{"formula": "zinc-blende GeSi", "case": "Hf_Ge, ordered host, charge-neutral defect with hafnium relaxed off-center", "xc": "PBEsol (partly with r²SCAN force constants) + T-matrix and Boltzmann transport", "remark": "the same calculation in r2SCAN missed its lab check; from a small supercell, whose images affect the defect strongly; the real, disordered material conducts heat much less well", "lattice thermal conductivity at 300 K (1e17 defects/cm³) [W/(m K)]": 107, "lattice thermal conductivity at 300 K (1e18 defects/cm³) [W/(m K)]": 95.6, "lattice thermal conductivity at 300 K (1e19 defects/cm³) [W/(m K)]": 65.9, "lattice thermal conductivity at 300 K (1e20 defects/cm³) [W/(m K)]": 29.8}
{"formula": "cubic carbon (C)", "sg": "Fd-3m", "case": "Li_i, [defect] = 1×10²⁰ cm⁻³, q = -1, ignoring scattering from mobile carriers", "xc": "HSE06 (partly with r²SCAN force constants) + T-matrix and Boltzmann transport", "remark": "the same calculation in r2SCAN missed its lab check on dopants that give free carriers; from a small supercell, whose images affect the defect strongly", "lattice thermal conductivity at 300 K (free paths limited by boundaries to 20 nm) [W/(m K)]": 64.1, "lattice thermal conductivity at 300 K (free paths limited by boundaries to 100 nm) [W/(m K)]": 179, "lattice thermal conductivity at 300 K (free paths limited by boundaries to 1000 nm) [W/(m K)]": 424}
{"formula": "rutile stannic oxide", "sg": "P4_2/mnm", "case": "Sb_Sn, charge state +1, free-carrier scattering neglected, directionally averaged", "xc": "r²SCAN + T-matrix and Boltzmann transport", "remark": "this method missed its lab check on dopants that give free carriers; the defect's scattering is probably a little low", "lattice thermal conductivity at 300 K (1e17 defects/cm³) [W/(m K)]": 47.1, "lattice thermal conductivity at 300 K (1e18 defects/cm³) [W/(m K)]": 47.1, "lattice thermal conductivity at 300 K (1e19 defects/cm³) [W/(m K)]": 46.9, "lattice thermal conductivity at 300 K (1e20 defects/cm³) [W/(m K)]": 45.3, "lattice thermal conductivity at 300 K (1e21 defects/cm³) [W/(m K)]": 35.8}
{"formula": "4H-silicon carbide", "case": "Mn_Si, 4H, site Si_k, q = -2, 2S = 5, no phonon-carrier scattering, directional avg.", "xc": "HSE06 (partly with r²SCAN force constants) + T-matrix and Boltzmann transport", "remark": "the same calculation in r2SCAN missed its lab check on dopants that give free carriers; the defect's scattering is probably a little low; leaves out scattering by the defect's spin or reorientation", "lattice thermal conductivity at 300 K (1e17 defects/cm³) [W/(m K)]": 469, "lattice thermal conductivity at 300 K (1e18 defects/cm³) [W/(m K)]": 453, "lattice thermal conductivity at 300 K (1e19 defects/cm³) [W/(m K)]": 374, "lattice thermal conductivity at 300 K (1e20 defects/cm³) [W/(m K)]": 220, "lattice thermal conductivity at 300 K (1e21 defects/cm³) [W/(m K)]": 99.4}
{"formula": "alpha-Al2O3", "sg": "R-3c", "case": "C on O's site, charge +4, C relaxed off the site, like an interstitial beside a vacancy, no free-carrier scattering, 1e20 defects/cm³, averaged over directions", "xc": "HSE06 (partly with r²SCAN force constants) + T-matrix and Boltzmann transport", "remark": "the same calculation in r2SCAN missed its lab check on dopants that give free carriers; the defect's scattering is probably a little low", "lattice thermal conductivity at 300 K (free paths limited by boundaries to 20 nm) [W/(m K)]": 9.05, "lattice thermal conductivity at 300 K (free paths limited by boundaries to 100 nm) [W/(m K)]": 13.5, "lattice thermal conductivity at 300 K (free paths limited by boundaries to 1000 nm) [W/(m K)]": 19.8}
{"formula": "zinc-blende aluminum arsenide", "sg": "F-43m", "case": "O_As, charge state -1, off-center O, free-carrier scattering neglected, defect concentration 1×10²⁰ cm⁻³", "xc": "r²SCAN + T-matrix and Boltzmann transport", "remark": "this method missed its lab check on dopants that give free carriers", "lattice thermal conductivity at 300 K (with only the defect's mass change) [W/(m K)]": 59.8}
{"formula": "zinc-blende indium(III) arsenide", "case": "C_In, [defect] = 1×10²⁰ cm⁻³, q = +1, ignoring scattering from mobile carriers", "xc": "r²SCAN + T-matrix and Boltzmann transport", "remark": "this method missed its lab check on dopants that give free carriers; the defect's scattering is probably a little low; the host's gap nearly or wholly closes in this functional", "lattice thermal conductivity at 300 K (free paths limited by boundaries to 20 nm) [W/(m K)]": 2.54, "lattice thermal conductivity at 300 K (free paths limited by boundaries to 100 nm) [W/(m K)]": 4.93, "lattice thermal conductivity at 300 K (free paths limited by boundaries to 1000 nm) [W/(m K)]": 9.43}
{"formula": "wurtzite AlN", "sg": "P63mc", "case": "C on Al's site, charge +1, no free-carrier scattering, averaged over directions", "xc": "r²SCAN + T-matrix and Boltzmann transport", "remark": "this method missed its lab check on dopants that give free carriers; the defect's scattering is probably a little low", "lattice thermal conductivity at 300 K (1e17 defects/cm³) [W/(m K)]": 344, "lattice thermal conductivity at 300 K (1e18 defects/cm³) [W/(m K)]": 343, "lattice thermal conductivity at 300 K (1e19 defects/cm³) [W/(m K)]": 327, "lattice thermal conductivity at 300 K (1e20 defects/cm³) [W/(m K)]": 245, "lattice thermal conductivity at 300 K (1e21 defects/cm³) [W/(m K)]": 123}